DFT results

MEAM (force field) gives Co2 Pd1 (space group P-62m) an atomic volume of 13 Å^3/atom. GGA-PBEsol predicts that Ca₂SiS₄ (calcium thiosilicate) (space group Fddd) has an atomic volume of 24 Å^3/atom. r²SCAN predicts that As1 Au1 Sn1 (space group C2) has an atomic volume of 25 Å^3/atom. HSE predicts that VRu2Zn (space group Immm) has an atomic volume of 13 Å^3/atom. GGA-PBEsol gives TaNbN (space group P21/m) an atomic volume of 13 Å^3/atom. PET-OMat-S (machine-learned potential) gives Br1 Cs1 I2 K2 (space group Cmmm) an atomic volume of 50 Å^3/atom. r²SCAN+rVV10 predicts that Cd3 S2 Te1 (space group P6₃mc) has an atomic volume of 28 Å^3/atom. GGA-PBEsol predicts that Ag4 Au4 Cu2 Mn1 (space group Cm) has an atomic volume of 16 Å^3/atom.